Computed values

- hexagonal perovskite Ba5Ta4O15, under biaxial strain of +2% in the (0001) plane: r²SCAN total energy per atom referenced to zero strain 9.744 meV per atom, mean in-plane stress σ∥ (positive = tensile) 5.255 GPa
- LaFeGe3 (I4mm), under biaxial strain of -2.25% in the (001) plane: SevenNet-0 (machine-learned potential) total energy per atom referenced to zero strain 7.754 meV per atom, mean in-plane stress σ∥ (positive = tensile) -2.924 GPa
- ordered Ga0.5Al0.5P (P-4m2), under biaxial strain of +0.5% in the (001) plane: r²SCAN total energy per atom referenced to zero strain 0.433 meV per atom, mean in-plane stress σ∥ (positive = tensile) 0.733 GPa
- zincblende InN, under biaxial strain of -2.4% in the (001) plane: vdW-DF3-opt1 total energy per atom referenced to zero strain 8.049 meV per atom, mean in-plane stress σ∥ (positive = tensile) -3.411 GPa
- ordered SnGe1.5Si0.5N4 (R3m), uniaxially strained by +1.5% along [0001], zero transverse strain: r²SCAN total energy per atom referenced to zero strain 3.293 meV per atom, tension-positive uniaxial stress 6.310 GPa
- B3 MgSe, under biaxial strain of -2.25% in the (110) plane: WC total energy per atom referenced to zero strain 5.882 meV per atom, mean in-plane stress σ∥ (positive = tensile) -1.559 GPa
- GeSi2 (Imma), uniaxially strained by +1% along [010], zero transverse strain: Tersoff (force field) total energy per atom referenced to zero strain 1.098 meV per atom, tension-positive uniaxial stress 1.688 GPa
- ordered CdS0.2Te0.8 (I-4), under +1.12% shear between [001] and [110]: GGA-PBEsol total energy per atom referenced to zero strain 0.259 meV per atom, shear stress τ 0.232 GPa
- ordered ZnS0.5Se0.5 (I-42d), biaxially strained by +1% in the (110) plane, cell otherwise fixed: r²SCAN total energy per atom referenced to zero strain 2.189 meV per atom, mean in-plane stress σ∥ (positive = tensile) 1.625 GPa
- Mn2CoAl (F-43m), under biaxial strain of +1.5% in the (110) plane: HSE06 total energy per atom referenced to zero strain 2.963 meV per atom, mean in-plane stress σ∥ (positive = tensile) 2.673 GPa
- CaIrO3-type MgGeO3, under biaxial strain of -2% in the (010) plane: rigid-ion Morse (force field) total energy per atom referenced to zero strain 12.42 meV per atom, mean in-plane stress σ∥ (positive = tensile) -10.97 GPa
- CoGe2 (Cmce), under +1.8% shear between [001] and [100]: CHGNet 0.3.0 (machine-learned potential) total energy per atom referenced to zero strain -0.020 meV per atom, shear stress τ -0.102 GPa
- ordered Zn0.4Cd0.6S0.2Se0.8 (Imm2), biaxially strained by +1.5% in the (001) plane, cell otherwise fixed: Stillinger-Weber (force field) total energy per atom referenced to zero strain 4.783 meV per atom, mean in-plane stress σ∥ (positive = tensile) 1.989 GPa
- BiGaF6 (R-3), -1% biaxial strain in the (11-20) plane: GGA-PBEsol total energy per atom referenced to zero strain 0.542 meV per atom, mean in-plane stress σ∥ (positive = tensile) -0.572 GPa
- rutile GeO2 (P42/mnm), +1% biaxial strain in the (110) plane: rigid-ion Morse (force field) total energy per atom referenced to zero strain 3.607 meV per atom, mean in-plane stress σ∥ (positive = tensile) 6.053 GPa
- ordered Mg0.2Zn0.8Se0.6Te0.4 (R3m), under biaxial strain of -1% in the (0001) plane: r²SCAN total energy per atom referenced to zero strain 1.745 meV per atom, mean in-plane stress σ∥ (positive = tensile) -1.101 GPa
- PNO (Cc), under biaxial strain of +3% in the (001) plane: vdW-DF-C09 total energy per atom referenced to zero strain 4.190 meV per atom, mean in-plane stress σ∥ (positive = tensile) 1.892 GPa
- magnetite (Fe3O4), -1.5% [001] uniaxial strain: GGA-PBEsol (remark: doubtful) total energy per atom referenced to zero strain 0.426 meV per atom, tension-positive uniaxial stress -1.114 GPa
- TlTeS (P1), under biaxial strain of +0.75% in the (001) plane: r²SCAN total energy per atom referenced to zero strain 0.245 meV per atom, mean in-plane stress σ∥ (positive = tensile) 0.151 GPa
- cinnabar-type HgSe (P3221), +1.5% biaxial strain in the (11-20) plane: PBEsol+D3(BJ) total energy per atom referenced to zero strain 2.281 meV per atom, mean in-plane stress σ∥ (positive = tensile) 1.136 GPa
- zincblende ZnO, -0.8% [110] uniaxial strain: Tersoff (force field) total energy per atom referenced to zero strain 0.374 meV per atom, tension-positive uniaxial stress -1.354 GPa
- wurtzite BeO (P63mc), under biaxial strain of +1% in the (10-10) plane: Tersoff (force field) total energy per atom referenced to zero strain 2.351 meV per atom, mean in-plane stress σ∥ (positive = tensile) 5.015 GPa
- ordered LaW2Si0.5Ge1.5C (I4mm), +1.6% [110] uniaxial strain: PET-MAD-S 1.6 (machine-learned potential) total energy per atom referenced to zero strain 4.437 meV per atom, tension-positive uniaxial stress 5.274 GPa
- Cd3Zn3S2Te4 (Cm), under biaxial strain of +1.5% in the (001) plane: Stillinger-Weber (force field) total energy per atom referenced to zero strain 4.217 meV per atom, mean in-plane stress σ∥ (positive = tensile) 1.601 GPa